Relaxed structures from a DFT study of the etch step *Ga + *SbH2 + HF(g) → *Ga-F + SbH3(g) (HF turning SbH2 into SbH3; once the site has reacted with 2 HF) on bare GaSb(110)

They can include metastable forms and reference structures, such as a clean host or a free molecule. Learned potentials proposed many of the starting structures, and made any amorphous part.

A slab (F2Ga30H2Sb30), relaxed in r2SCAN+rVV10 with the first 24 atoms held:
64
Lattice="12.9496 0 0 0 12.209 0 0 0 22.5" pbc="T T F"
Sb 2.157 4.775 6.002
Sb 6.475 4.777 6
Sb 10.793 4.775 6.002
Sb 2.159 10.876 6
Sb 6.475 10.875 6
Sb 10.791 10.876 6
Ga 0 3.484 6.759
Ga 4.317 3.487 6.758
Ga 8.633 3.487 6.758
Ga 0 9.585 6.756
Ga 4.316 9.586 6.758
Ga 8.633 9.586 6.758
Sb 0 1.48 8.437
Sb 4.318 1.482 8.436
Sb 8.632 1.482 8.436
Ga 2.156 6.043 8.356
Ga 6.475 6.041 8.355
Ga 10.794 6.043 8.356
Sb 0 7.59 8.443
Sb 4.316 7.584 8.438
Sb 8.634 7.584 8.438
Ga 2.16 12.147 8.351
Ga 6.475 12.145 8.352
Ga 10.789 12.147 8.351
Ga 0.001 3.026 10.595
Ga 4.311 3.048 10.573
Ga 8.644 3.046 10.582
Sb 2.153 4.575 10.583
Sb 6.477 4.576 10.593
Sb 10.8 4.578 10.59
Ga 8.643 9.132 10.6
Ga 12.941 9.114 10.598
Ga 4.315 9.167 10.569
Sb 2.132 10.663 10.558
Sb 6.49 10.69 10.6
Sb 10.803 10.679 10.584
Sb 4.301 1.407 12.631
Sb 8.628 1.488 12.704
Sb 4.287 7.634 12.718
Sb 0.011 1.496 12.763
Ga 2.173 6.026 12.813
Ga 10.803 6.013 12.836
Ga 6.447 6.116 12.764
Sb 0.005 7.567 12.75
Sb 8.65 7.586 12.767
Ga 2.137 12.096 12.787
Ga 10.784 12.147 12.812
Ga 6.486 12.12 12.869
Ga 0.001 9.599 14.402
Ga 4.316 9.625 14.429
Ga 8.629 9.617 14.434
Ga 0.091 3.51 14.457
H 5.605 3.513 14.536
Ga 3.793 2.808 14.757
Ga 9.229 2.901 14.817
H 7.863 4.22 14.968
Sb 2.225 4.827 15.204
Sb 10.928 4.825 15.225
Sb 6.295 4.993 15.189
Sb 2.146 10.904 15.177
Sb 6.474 10.898 15.233
Sb 10.8 10.898 15.174
F 4.126 1.826 16.189
F 8.806 1.934 16.236

A slab (F2Ga30H2Sb30), relaxed in r2SCAN+rVV10 with the first 24 atoms held:
64
Lattice="12.9496 0 0 0 12.209 0 0 0 22.5" pbc="T T F"
Sb 2.157 4.775 6.002
Sb 6.475 4.777 6
Sb 10.793 4.775 6.002
Sb 2.159 10.876 6
Sb 6.475 10.875 6
Sb 10.791 10.876 6
Ga 0 3.484 6.759
Ga 4.317 3.487 6.758
Ga 8.633 3.487 6.758
Ga 0 9.585 6.756
Ga 4.316 9.586 6.758
Ga 8.633 9.586 6.758
Sb 0 1.48 8.437
Sb 4.318 1.482 8.436
Sb 8.632 1.482 8.436
Ga 2.156 6.043 8.356
Ga 6.475 6.041 8.355
Ga 10.794 6.043 8.356
Sb 0 7.59 8.443
Sb 4.316 7.584 8.438
Sb 8.634 7.584 8.438
Ga 2.16 12.147 8.351
Ga 6.475 12.145 8.352
Ga 10.789 12.147 8.351
Ga 4.341 9.194 10.544
Ga 4.275 2.994 10.639
Ga 8.646 3.034 10.593
Ga 12.938 3.026 10.573
Sb 6.454 4.533 10.558
Sb 2.15 4.562 10.558
Sb 10.795 4.577 10.605
Ga 8.651 9.148 10.602
Ga 12.935 9.113 10.597
Sb 2.14 10.657 10.557
Sb 6.492 10.732 10.624
Sb 10.81 10.687 10.582
Ga 6.464 6.211 12.6
Sb 8.622 1.415 12.713
Sb 0.019 1.528 12.714
Sb 0.027 7.55 12.742
Sb 4.291 7.661 12.686
Sb 4.206 1.534 12.847
Ga 2.212 6.027 12.757
Sb 8.721 7.569 12.762
Ga 2.124 12.11 12.767
Ga 10.837 12.149 12.813
Ga 10.856 5.942 12.91
Ga 6.365 12.177 12.91
Ga 0.024 9.569 14.406
Ga 4.307 9.613 14.427
Ga 8.639 9.605 14.414
Ga 9.053 3.27 14.464
Ga 0.278 3.348 14.631
Sb 6.812 4.68 14.776
Ga 3.243 2.707 15.092
Sb 2.199 5.085 15.181
Sb 2.148 10.893 15.165
Sb 6.478 10.858 15.226
Sb 10.816 10.872 15.159
Sb 11.01 4.674 15.316
H 5.52 3.765 15.374
F 1.459 2.011 15.605
H 7.012 5.716 16.105
F 4.218 1.99 16.385

A slab (F2Ga30H2Sb30), relaxed in r2SCAN+rVV10 with the first 24 atoms held:
64
Lattice="12.9496 0 0 0 12.209 0 0 0 25" pbc="T T F"
Sb 2.157 4.775 6.002
Sb 6.475 4.777 6
Sb 10.793 4.775 6.002
Sb 2.159 10.876 6
Sb 6.475 10.875 6.001
Sb 10.791 10.876 6
Ga 0 3.484 6.759
Ga 4.317 3.487 6.758
Ga 8.633 3.487 6.758
Ga 0 9.585 6.756
Ga 4.316 9.586 6.758
Ga 8.633 9.586 6.758
Sb 0 1.48 8.437
Sb 4.318 1.482 8.436
Sb 8.632 1.482 8.436
Ga 2.156 6.043 8.356
Ga 6.475 6.041 8.355
Ga 10.794 6.043 8.356
Sb 0 7.59 8.443
Sb 4.316 7.584 8.438
Sb 8.634 7.584 8.438
Ga 2.16 12.147 8.351
Ga 6.475 12.145 8.352
Ga 10.789 12.147 8.351
Ga 0.002 3.026 10.595
Ga 4.312 3.049 10.573
Ga 8.645 3.045 10.582
Sb 2.155 4.574 10.582
Sb 6.478 4.576 10.593
Sb 10.8 4.577 10.59
Ga 8.642 9.131 10.6
Ga 12.941 9.114 10.598
Ga 4.316 9.168 10.569
Sb 2.132 10.662 10.558
Sb 6.49 10.691 10.601
Sb 10.803 10.678 10.583
Sb 4.304 1.408 12.631
Sb 8.632 1.488 12.704
Sb 4.287 7.634 12.719
Sb 0.014 1.495 12.761
Ga 2.171 6.027 12.812
Ga 10.803 6.012 12.835
Ga 6.444 6.113 12.765
Sb 0.003 7.567 12.75
Sb 8.647 7.583 12.768
Ga 2.141 12.098 12.786
Ga 10.787 12.146 12.81
Ga 6.489 12.121 12.871
Ga 0 9.6 14.401
Ga 4.312 9.623 14.429
Ga 8.628 9.616 14.431
Ga 0.092 3.51 14.454
H 5.595 3.514 14.519
Ga 3.784 2.806 14.757
Ga 9.231 2.902 14.817
H 7.855 4.197 14.969
Sb 2.225 4.83 15.204
Sb 10.931 4.826 15.225
Sb 6.291 4.983 15.187
Sb 2.144 10.906 15.176
Sb 6.473 10.896 15.231
Sb 10.798 10.898 15.172
F 4.117 1.826 16.191
F 8.817 1.932 16.237

A slab (F3Ga30H3Sb30), relaxed in r2SCAN+rVV10 with the first 24 atoms held:
66
Lattice="12.9496 0 0 0 12.209 0 0 0 25" pbc="T T F"
Sb 2.157 4.775 6.002
Sb 6.475 4.777 6
Sb 10.793 4.775 6.002
Sb 2.159 10.876 6
Sb 6.475 10.875 6.001
Sb 10.791 10.876 6
Ga 0 3.484 6.759
Ga 4.317 3.487 6.758
Ga 8.633 3.487 6.758
Ga 0 9.585 6.756
Ga 4.316 9.586 6.758
Ga 8.633 9.586 6.758
Sb 0 1.48 8.437
Sb 4.318 1.482 8.436
Sb 8.632 1.482 8.436
Ga 2.156 6.043 8.356
Ga 6.475 6.041 8.355
Ga 10.794 6.043 8.356
Sb 0 7.59 8.443
Sb 4.316 7.584 8.438
Sb 8.634 7.584 8.438
Ga 2.16 12.147 8.351
Ga 6.475 12.145 8.352
Ga 10.789 12.147 8.351
Ga 0.006 3.024 10.596
Ga 4.302 3.033 10.585
Ga 8.647 3.048 10.581
Sb 2.155 4.578 10.587
Sb 6.468 4.568 10.567
Sb 10.803 4.575 10.59
Ga 0.004 9.112 10.601
Ga 8.637 9.129 10.603
Ga 4.303 9.169 10.57
Sb 2.134 10.684 10.576
Sb 6.481 10.688 10.601
Sb 10.806 10.661 10.571
Sb 8.635 1.442 12.672
Sb 4.304 1.483 12.705
Ga 6.44 6.169 12.685
Sb 4.257 7.639 12.731
Sb 0.009 1.487 12.757
Ga 2.155 6.004 12.84
Ga 10.8 5.999 12.842
Sb 0 7.563 12.755
Sb 8.658 7.588 12.776
Ga 2.168 12.132 12.81
Ga 10.804 12.118 12.793
Ga 6.447 12.133 12.862
Ga 0.007 9.596 14.406
Ga 4.304 9.633 14.441
Ga 8.614 9.622 14.438
Ga 0.054 3.487 14.461
Ga 9.258 2.861 14.76
Sb 6.122 4.61 14.816
Ga 3.943 2.925 14.868
H 7.756 4.001 14.915
Sb 2.159 4.814 15.225
Sb 10.888 4.812 15.242
Sb 2.14 10.913 15.19
Sb 6.465 10.908 15.229
Sb 10.797 10.892 15.165
H 6.285 5.671 16.131
F 4.081 1.777 16.21
F 8.801 1.897 16.228
H 7.663 2.599 17.074
F 6.997 3.197 17.388

A slab (F3Ga30H3Sb30), relaxed in r2SCAN+rVV10 with the first 24 atoms held:
66
Lattice="12.9496 0 0 0 12.209 0 0 0 25" pbc="T T F"
Sb 2.157 4.775 6.002
Sb 6.475 4.777 6
Sb 10.793 4.775 6.002
Sb 2.159 10.876 6
Sb 6.475 10.875 6.001
Sb 10.791 10.876 6
Ga 0 3.484 6.759
Ga 4.317 3.487 6.758
Ga 8.633 3.487 6.758
Ga 0 9.585 6.756
Ga 4.316 9.586 6.758
Ga 8.633 9.586 6.758
Sb 0 1.48 8.437
Sb 4.318 1.482 8.436
Sb 8.632 1.482 8.436
Ga 2.156 6.043 8.356
Ga 6.475 6.041 8.355
Ga 10.794 6.043 8.356
Sb 0 7.59 8.443
Sb 4.316 7.584 8.438
Sb 8.634 7.584 8.438
Ga 2.16 12.147 8.351
Ga 6.475 12.145 8.352
Ga 10.789 12.147 8.351
Ga 0.005 3.018 10.6
Ga 4.31 3.033 10.592
Ga 8.635 3.044 10.577
Sb 2.154 4.569 10.583
Sb 6.468 4.573 10.592
Sb 10.799 4.563 10.581
Ga 0.007 9.125 10.589
Ga 4.307 9.155 10.583
Ga 8.633 9.162 10.575
Sb 2.143 10.69 10.586
Sb 6.467 10.7 10.606
Sb 10.814 10.668 10.561
Sb 8.658 1.397 12.639
Sb 4.333 1.482 12.723
Sb 4.282 7.609 12.735
Sb 8.649 7.601 12.711
Sb 12.937 7.57 12.729
Sb 0.01 1.502 12.779
Ga 2.145 6.028 12.804
Ga 10.783 6.022 12.801
Ga 6.457 6.118 12.758
Ga 2.178 12.137 12.831
Ga 10.833 12.097 12.799
Ga 6.467 12.11 12.897
H 7.449 3.64 14.416
Ga 0.009 9.584 14.398
Ga 4.297 9.604 14.437
Ga 8.632 9.589 14.414
Ga 12.912 3.532 14.463
Ga 9.174 2.892 14.696
Ga 3.627 2.855 14.829
H 5.134 4.058 14.989
Sb 10.777 4.849 15.209
Sb 2.056 4.889 15.203
Sb 6.612 4.993 15.172
Sb 6.476 10.846 15.238
Sb 2.14 10.892 15.197
Sb 10.798 10.871 15.167
F 3.442 1.711 16.161
F 8.722 1.962 16.195
F 6.253 2.006 16.287
H 7.2 1.9 16.353

A slab (F3Ga30H3Sb30), relaxed in r2SCAN+rVV10 with the first 24 atoms held:
66
Lattice="12.9496 0 0 0 12.209 0 0 0 25" pbc="T T F"
Sb 2.157 4.775 6.002
Sb 6.475 4.777 6
Sb 10.793 4.775 6.002
Sb 2.159 10.876 6
Sb 6.475 10.875 6.001
Sb 10.791 10.876 6
Ga 0 3.484 6.759
Ga 4.317 3.487 6.758
Ga 8.633 3.487 6.758
Ga 0 9.585 6.756
Ga 4.316 9.586 6.758
Ga 8.633 9.586 6.758
Sb 0 1.48 8.437
Sb 4.318 1.482 8.436
Sb 8.632 1.482 8.436
Ga 2.156 6.043 8.356
Ga 6.475 6.041 8.355
Ga 10.794 6.043 8.356
Sb 0 7.59 8.443
Sb 4.316 7.584 8.438
Sb 8.634 7.584 8.438
Ga 2.16 12.147 8.351
Ga 6.475 12.145 8.352
Ga 10.789 12.147 8.351
Ga 8.665 9.218 10.52
Ga 4.307 3.043 10.581
Ga 8.641 3.022 10.612
Ga 12.943 3.005 10.612
Sb 2.147 4.56 10.6
Sb 6.479 4.568 10.569
Sb 10.794 4.558 10.58
Ga 0.013 9.094 10.616
Ga 4.277 9.162 10.575
Sb 2.125 10.703 10.592
Sb 6.458 10.686 10.589
Sb 10.845 10.686 10.569
Ga 6.51 6.245 12.613
Sb 8.699 7.671 12.631
Sb 8.634 1.415 12.721
Sb 4.327 1.459 12.696
Sb 4.265 7.604 12.715
Sb 12.901 1.498 12.8
Ga 10.751 5.997 12.812
Sb 0.006 7.502 12.756
Ga 10.788 12.076 12.836
Ga 2.134 12.161 12.837
Ga 2.163 5.953 12.875
Ga 6.473 12.094 12.864
H 7.189 3.69 14.246
Ga 0.003 9.533 14.396
Ga 4.321 9.593 14.412
Ga 8.667 9.58 14.413
Ga 12.811 3.494 14.526
Ga 3.994 3.038 14.745
H 4.991 4.592 14.682
Ga 9.268 2.637 14.95
Sb 6.653 5.144 14.992
Sb 10.66 4.855 15.224
Sb 6.49 10.833 15.21
Sb 10.829 10.83 15.208
Sb 2.149 10.856 15.165
Sb 2.056 4.727 15.285
F 10.151 1.525 16.025
F 5.145 2.358 16.045
H 6.569 2.23 16.104
F 7.552 2.15 16.209

A slab (F3Ga30H3Sb30), relaxed in r2SCAN+rVV10 with the first 24 atoms held:
66
Lattice="12.9496 0 0 0 12.209 0 0 0 25" pbc="T T F"
Sb 2.157 4.775 6.002
Sb 6.475 4.777 6
Sb 10.793 4.775 6.002
Sb 2.159 10.876 6
Sb 6.475 10.875 6.001
Sb 10.791 10.876 6
Ga 0 3.484 6.759
Ga 4.317 3.487 6.758
Ga 8.633 3.487 6.758
Ga 0 9.585 6.756
Ga 4.316 9.586 6.758
Ga 8.633 9.586 6.758
Sb 0 1.48 8.437
Sb 4.318 1.482 8.436
Sb 8.632 1.482 8.436
Ga 2.156 6.043 8.356
Ga 6.475 6.041 8.355
Ga 10.794 6.043 8.356
Sb 0 7.59 8.443
Sb 4.316 7.584 8.438
Sb 8.634 7.584 8.438
Ga 2.16 12.147 8.351
Ga 6.475 12.145 8.352
Ga 10.789 12.147 8.351
Ga 4.316 3.036 10.582
Ga 8.641 3.033 10.591
Ga 12.941 3.022 10.596
Sb 2.151 4.557 10.566
Sb 6.478 4.569 10.591
Sb 10.793 4.574 10.592
Ga 8.644 9.134 10.602
Ga 12.94 9.122 10.595
Ga 4.319 9.184 10.552
Sb 2.13 10.671 10.562
Sb 6.496 10.696 10.605
Sb 10.804 10.689 10.591
Sb 4.306 1.385 12.64
Sb 8.616 1.48 12.72
Sb 0.005 7.574 12.747
Sb 4.294 7.639 12.672
Sb 0.024 1.508 12.776
Ga 2.182 6.047 12.753
Ga 10.804 6.02 12.83
Ga 6.447 6.115 12.755
Sb 8.648 7.588 12.77
Ga 2.134 12.082 12.811
Ga 10.787 12.158 12.827
Ga 6.485 12.083 12.91
Ga 12.936 9.601 14.411
Ga 0.078 3.531 14.466
H 5.65 3.504 14.515
Ga 4.274 9.494 14.531
Ga 8.61 9.608 14.451
Ga 3.834 2.81 14.753
Ga 9.232 2.91 14.82
H 7.882 4.259 15.009
Sb 2.257 4.84 15.138
Sb 10.925 4.848 15.231
Sb 6.292 5 15.187
Sb 2.133 10.888 15.188
Sb 10.783 10.895 15.179
Sb 6.439 10.841 15.263
H 3.426 7.036 16.083
F 4.125 1.873 16.22
F 8.81 1.956 16.247
F 3.989 7.773 16.265

A slab (F2Ga30H2Sb30), relaxed in r2SCAN+rVV10 with the first 24 atoms held:
64
Lattice="12.9496 0 0 0 12.209 0 0 0 25" pbc="T T F"
Sb 2.157 4.775 6.002
Sb 6.475 4.777 6
Sb 10.793 4.775 6.002
Sb 2.159 10.876 6
Sb 6.475 10.875 6.001
Sb 10.791 10.876 6
Ga 0 3.484 6.759
Ga 4.317 3.487 6.758
Ga 8.633 3.487 6.758
Ga 0 9.585 6.756
Ga 4.316 9.586 6.758
Ga 8.633 9.586 6.758
Sb 0 1.48 8.437
Sb 4.318 1.482 8.436
Sb 8.632 1.482 8.436
Ga 2.156 6.043 8.356
Ga 6.475 6.041 8.355
Ga 10.794 6.043 8.356
Sb 0 7.59 8.443
Sb 4.316 7.584 8.438
Sb 8.634 7.584 8.438
Ga 2.16 12.147 8.351
Ga 6.475 12.145 8.352
Ga 10.789 12.147 8.351
Ga 4.299 3.044 10.58
Ga 8.65 3.028 10.592
Ga 12.943 3.022 10.598
Sb 2.146 4.573 10.587
Sb 6.478 4.56 10.56
Sb 10.793 4.575 10.586
Ga 4.311 9.139 10.595
Ga 12.948 9.116 10.6
Ga 8.642 9.161 10.578
Sb 2.143 10.67 10.574
Sb 6.471 10.691 10.603
Sb 10.812 10.681 10.578
Sb 4.328 1.465 12.683
Sb 8.654 1.476 12.714
Ga 6.471 6.176 12.661
Sb 8.676 7.621 12.738
Sb 12.942 7.562 12.749
Sb 0.002 1.49 12.763
Ga 2.142 5.999 12.834
Ga 10.791 6 12.837
Sb 4.268 7.605 12.771
Ga 2.164 12.13 12.798
Ga 10.793 12.131 12.812
Ga 6.501 12.136 12.864
Ga 4.323 9.633 14.444
Ga 8.633 9.626 14.436
Ga 12.947 9.593 14.4
Ga 12.918 3.494 14.465
Ga 3.661 2.819 14.81
Sb 6.824 4.611 14.794
Ga 9.01 2.944 14.859
H 5.249 3.938 15.118
Sb 2.082 4.827 15.234
Sb 10.809 4.813 15.222
Sb 2.143 10.902 15.172
Sb 6.48 10.909 15.23
Sb 10.805 10.898 15.182
H 6.752 5.686 16.113
F 3.944 1.764 16.201
F 8.793 1.866 16.252

A slab (F3Ga30Sb29), relaxed in r2SCAN+rVV10 with the first 24 atoms held:
62
Lattice="12.9496 0 0 0 12.209 0 0 0 25" pbc="T T F"
Sb 2.157 4.775 6.002
Sb 6.475 4.777 6
Sb 10.793 4.775 6.002
Sb 2.159 10.876 6
Sb 6.475 10.875 6.001
Sb 10.791 10.876 6
Ga 0 3.484 6.759
Ga 4.317 3.487 6.758
Ga 8.633 3.487 6.758
Ga 0 9.585 6.756
Ga 4.316 9.586 6.758
Ga 8.633 9.586 6.758
Sb 0 1.48 8.437
Sb 4.318 1.482 8.436
Sb 8.632 1.482 8.436
Ga 2.156 6.043 8.356
Ga 6.475 6.041 8.355
Ga 10.794 6.043 8.356
Sb 0 7.59 8.443
Sb 4.316 7.584 8.438
Sb 8.634 7.584 8.438
Ga 2.16 12.147 8.351
Ga 6.475 12.145 8.352
Ga 10.789 12.147 8.351
Sb 6.483 4.513 10.511
Ga 4.28 3.037 10.583
Ga 8.658 3.005 10.582
Ga 12.935 3.027 10.598
Sb 2.14 4.575 10.587
Sb 10.788 4.581 10.585
Ga 4.335 9.081 10.649
Ga 8.641 9.185 10.562
Ga 12.945 9.152 10.591
Sb 2.171 10.662 10.589
Sb 6.458 10.692 10.608
Sb 10.797 10.722 10.597
Ga 6.637 6.105 12.59
Sb 4.323 1.483 12.704
Sb 0.04 7.589 12.73
Sb 8.737 7.658 12.727
Sb 8.59 1.55 12.757
Sb 12.928 1.505 12.771
Ga 2.157 5.987 12.843
Ga 10.844 6.046 12.816
Sb 4.365 7.49 12.837
Ga 2.154 12.139 12.811
Ga 10.747 12.199 12.84
Ga 6.489 12.146 12.862
F 7.124 4.771 13.912
Ga 0.014 9.603 14.398
Ga 4.343 9.585 14.432
Ga 8.635 9.641 14.44
Ga 12.766 3.513 14.472
Ga 8.512 3.484 14.574
Ga 3.522 2.782 14.815
Sb 1.983 4.824 15.238
Sb 10.655 4.884 15.196
Sb 2.173 10.881 15.17
Sb 6.474 10.905 15.219
Sb 10.813 10.9 15.176
F 7.484 2.94 15.902
F 3.793 1.747 16.212

A slab (F3Ga30Sb29), relaxed in r2SCAN+rVV10 with the first 24 atoms held:
62
Lattice="12.9496 0 0 0 12.209 0 0 0 25" pbc="T T F"
Sb 2.157 4.775 6.002
Sb 6.475 4.777 6
Sb 10.793 4.775 6.002
Sb 2.159 10.876 6
Sb 6.475 10.875 6.001
Sb 10.791 10.876 6
Ga 0 3.484 6.759
Ga 4.317 3.487 6.758
Ga 8.633 3.487 6.758
Ga 0 9.585 6.756
Ga 4.316 9.586 6.758
Ga 8.633 9.586 6.758
Sb 0 1.48 8.437
Sb 4.318 1.482 8.436
Sb 8.632 1.482 8.436
Ga 2.156 6.043 8.356
Ga 6.475 6.041 8.355
Ga 10.794 6.043 8.356
Sb 0 7.59 8.443
Sb 4.316 7.584 8.438
Sb 8.634 7.584 8.438
Ga 2.16 12.147 8.35
Ga 6.475 12.145 8.352
Ga 10.789 12.147 8.35
Sb 6.471 4.513 10.511
Ga 0.019 3.025 10.6
Ga 4.293 3.007 10.581
Ga 8.672 3.034 10.585
Sb 2.164 4.582 10.586
Sb 10.813 4.573 10.587
Ga 8.617 9.081 10.648
Ga 0.007 9.151 10.593
Ga 4.311 9.184 10.565
Sb 2.155 10.721 10.599
Sb 6.493 10.692 10.608
Sb 10.782 10.662 10.588
Ga 6.311 6.105 12.589
Sb 8.629 1.482 12.707
Sb 12.911 7.586 12.731
Sb 4.214 7.661 12.731
Sb 0.028 1.505 12.775
Sb 4.363 1.553 12.757
Ga 2.11 6.044 12.82
Ga 10.795 5.985 12.842
Sb 8.586 7.488 12.836
Ga 10.801 12.14 12.81
Ga 2.21 12.199 12.841
Ga 6.459 12.147 12.862
F 5.825 4.772 13.914
Ga 4.318 9.641 14.445
Ga 8.609 9.585 14.428
Ga 12.936 9.602 14.395
Ga 0.188 3.514 14.475
Ga 4.443 3.483 14.577
Ga 9.443 2.778 14.815
Sb 10.97 4.827 15.238
Sb 2.301 4.885 15.201
Sb 2.138 10.899 15.175
Sb 6.481 10.906 15.218
Sb 10.779 10.877 15.167
F 5.473 2.934 15.903
F 9.202 1.718 16.201

A slab (F3Ga30Sb29), relaxed in r2SCAN+rVV10 with the first 24 atoms held:
62
Lattice="12.9496 0 0 0 12.209 0 0 0 25" pbc="T T F"
Sb 2.157 4.775 6.002
Sb 6.475 4.777 6
Sb 10.793 4.775 6.002
Sb 2.159 10.876 6
Sb 6.475 10.875 6.001
Sb 10.791 10.876 6
Ga 0 3.484 6.759
Ga 4.317 3.487 6.758
Ga 8.633 3.487 6.758
Ga 0 9.585 6.756
Ga 4.316 9.586 6.758
Ga 8.633 9.586 6.758
Sb 0 1.48 8.437
Sb 4.318 1.482 8.436
Sb 8.632 1.482 8.436
Ga 2.156 6.043 8.356
Ga 6.475 6.041 8.355
Ga 10.794 6.043 8.356
Sb 0 7.59 8.443
Sb 4.316 7.584 8.438
Sb 8.634 7.584 8.438
Ga 2.16 12.147 8.351
Ga 6.475 12.145 8.352
Ga 10.789 12.147 8.351
Sb 6.467 4.506 10.517
Ga 0.01 3.044 10.59
Ga 4.28 3.013 10.582
Ga 8.661 3.03 10.567
Sb 2.159 4.6 10.609
Sb 10.801 4.595 10.609
Ga 4.313 9.145 10.598
Ga 8.621 9.118 10.621
Ga 0.009 9.15 10.582
Sb 2.159 10.697 10.587
Sb 6.476 10.691 10.597
Sb 10.79 10.67 10.585
Sb 8.617 1.412 12.668
Sb 4.29 1.531 12.745
Ga 6.446 5.929 12.724
Sb 0.029 7.611 12.734
Sb 0.004 1.502 12.751
Ga 10.815 6.102 12.837
Sb 4.324 7.599 12.754
Sb 8.598 7.564 12.792
Ga 6.39 12.144 12.849
Ga 10.812 12.13 12.817
Ga 2.167 12.163 12.822
Ga 2.168 6.043 12.875
F 7.733 4.66 13.825
F 5.26 4.81 13.823
Ga 9.097 3.449 14.181
Ga 0.001 9.61 14.419
Ga 4.308 9.613 14.416
Ga 8.609 9.613 14.416
Ga 0.086 3.482 14.465
Ga 4.233 3.381 14.63
Sb 10.942 4.864 15.24
Sb 2.152 10.904 15.182
Sb 6.46 10.904 15.202
Sb 10.782 10.885 15.179
Sb 2.152 4.835 15.256
F 5.402 2.913 15.876

A slab (F3Ga30Sb29), relaxed in r2SCAN+rVV10 with the first 24 atoms held:
62
Lattice="12.9496 0 0 0 12.209 0 0 0 25" pbc="T T F"
Sb 2.157 4.775 6.002
Sb 6.475 4.777 6
Sb 10.793 4.775 6.002
Sb 2.159 10.876 6
Sb 6.475 10.875 6.001
Sb 10.791 10.876 6
Ga 0 3.484 6.759
Ga 4.317 3.487 6.758
Ga 8.633 3.487 6.758
Ga 0 9.585 6.756
Ga 4.316 9.586 6.758
Ga 8.633 9.586 6.758
Sb 0 1.48 8.437
Sb 4.318 1.482 8.436
Sb 8.632 1.482 8.436
Ga 2.156 6.043 8.356
Ga 6.475 6.041 8.355
Ga 10.794 6.043 8.356
Sb 0 7.59 8.443
Sb 4.316 7.584 8.438
Sb 8.634 7.584 8.438
Ga 2.16 12.147 8.351
Ga 6.475 12.145 8.352
Ga 10.789 12.147 8.351
Ga 8.619 9.205 10.539
Ga 0.009 3.016 10.581
Ga 4.266 3.025 10.593
Sb 6.49 4.486 10.551
Sb 2.141 4.58 10.597
Sb 10.803 4.561 10.555
Ga 0.014 9.111 10.6
Ga 4.303 9.149 10.609
Sb 2.139 10.689 10.583
Sb 6.464 10.733 10.632
Sb 10.821 10.67 10.568
Ga 8.703 2.973 10.653
Ga 6.421 6.443 12.274
Sb 4.364 1.458 12.697
Sb 12.948 1.535 12.733
Sb 12.926 7.545 12.737
Sb 8.662 7.66 12.705
Ga 10.75 6.013 12.76
Sb 4.155 7.579 12.818
Ga 10.834 12.125 12.786
Ga 2.152 12.167 12.804
Sb 8.742 1.532 12.862
Ga 2.053 5.873 12.932
Ga 6.574 12.182 12.917
Ga 8.612 9.643 14.432
Ga 12.93 9.574 14.39
Ga 4.314 9.659 14.441
Ga 12.685 3.363 14.663
Ga 3.6 2.732 14.837
Ga 9.666 2.746 15.11
Sb 10.762 5.103 15.193
Sb 2.116 10.904 15.161
Sb 10.8 10.88 15.166
Sb 2.005 4.685 15.333
Sb 6.469 10.907 15.256
F 11.469 2.037 15.592
F 4.105 1.722 16.192
F 8.708 1.983 16.374
